DFT results

Within r2SCAN+rVV10, a polar Pca2_1 ZrO2(001) slab between the Ti faces of two TiN(111) electrodes shorted together (8 cation planes thick, rock-salt TiN strained to fit the film, abrupt single-domain model, polarization counted from cubic fluorite, polarized from bottom to top, with one O moved from the film's outermost layer into the electrode at the bottom interface, one per 80 Å², neutral cell) (remark: not checked against measurements; an electrode reconstructed; the defect may be spread over several sites) is found to have a vacancy–Zr NN distance in the optimized structure of 1.88 Å, a vacancy–O NN distance in the optimized structure of 2.39 Å, an equilibrium distance from the moved O to the nearest Ti of 2.12 Å and an equilibrium distance from the moved O to the nearest N of 2.94 Å.